{"compound": "niobium iron silicide (Nb2FeSi3)", "space_group": "#194", "method": "r²SCAN", "CIELAB lightness": 77, "colour parameter a*": 2, "colour coordinate b*": -5, "CIE 1976 a,b chroma": 5}
{"compound": "Cu-Ga compound CuGa5", "space_group": "#140", "method": "r²SCAN", "CIELAB lightness": 93, "colour parameter a*": 0.00, "colour coordinate b*": 0.00, "CIE 1976 a,b chroma": 1}
{"compound": "Hf4IrPd", "space_group": "P4/mcc", "method": "r²SCAN", "CIELAB lightness": 78, "colour parameter a*": 2, "colour coordinate b*": 3, "CIE 1976 a,b chroma": 3}
{"compound": "Pt-Nb-Ga compound Pt2NbGa", "space_group": "#194", "method": "r²SCAN", "CIELAB lightness": 78, "colour parameter a*": -1, "colour coordinate b*": 3, "CIE 1976 a,b chroma": 3}
{"compound": "Ta4CoGe", "space_group": "P4/mcc", "method": "r²SCAN", "CIELAB lightness": 77, "colour parameter a*": 0.00, "colour coordinate b*": 0.00, "CIE 1976 a,b chroma": 0.00}
{"compound": "Sr-Mg compound SrMg12", "space_group": "#139", "method": "r²SCAN", "CIELAB lightness": 94, "colour parameter a*": 0.00, "colour coordinate b*": 0.00, "CIE 1976 a,b chroma": 0.00}
{"compound": "La-Ag-Ga-Sn compound La2Ag4Ga3Sn", "space_group": "#115", "method": "r²SCAN", "CIELAB lightness": 79, "colour parameter a*": 1, "colour coordinate b*": 7, "CIE 1976 a,b chroma": 7}
{"compound": "yttrium scandium magnesium oxide (YSc2MgO)", "space_group": "#123", "method": "r²SCAN", "CIELAB lightness": 77, "colour parameter a*": -3, "colour coordinate b*": 3, "CIE 1976 a,b chroma": 4}
{"compound": "Dy-Rh-Sn compound DyRhSn", "space_group": "#189", "method": "r²SCAN", "CIELAB lightness": 75, "colour parameter a*": -2, "colour coordinate b*": 0.00, "CIE 1976 a,b chroma": 2}
{"compound": "silver gold fluoride (Ag2AuF)", "space_group": "#160", "method": "r²SCAN", "CIELAB lightness": 77, "colour parameter a*": 19, "colour coordinate b*": 21, "CIE 1976 a,b chroma": 29}
{"compound": "Au-Zn compound Au4Zn5", "space_group": "#139", "method": "r²SCAN", "CIELAB lightness": 91, "colour parameter a*": 0.00, "colour coordinate b*": 3, "CIE 1976 a,b chroma": 3}
{"compound": "Hf2SnC (hafnium tin carbide)", "space_group": "#160", "method": "r²SCAN", "CIELAB lightness": 73, "colour parameter a*": 3, "colour coordinate b*": -4, "CIE 1976 a,b chroma": 5}
{"compound": "La-Zr-In compound LaZrIn6", "space_group": "#123", "method": "r²SCAN", "CIELAB lightness": 85, "colour parameter a*": -2, "colour coordinate b*": 4, "CIE 1976 a,b chroma": 4}
{"compound": "Ti5NbN6", "space_group": "C2/m", "method": "r²SCAN", "CIELAB lightness": 91, "colour parameter a*": -4, "colour coordinate b*": 30, "CIE 1976 a,b chroma": 30}
{"compound": "calcium gold germanide (CaAu3Ge2)", "space_group": "#12", "method": "r²SCAN", "CIELAB lightness": 82, "colour parameter a*": 0.00, "colour coordinate b*": 3, "CIE 1976 a,b chroma": 3}
{"compound": "vanadium carbide (V3C)", "space_group": "#63", "method": "r²SCAN", "CIELAB lightness": 79, "colour parameter a*": 0.00, "colour coordinate b*": 0.00, "CIE 1976 a,b chroma": 0.00}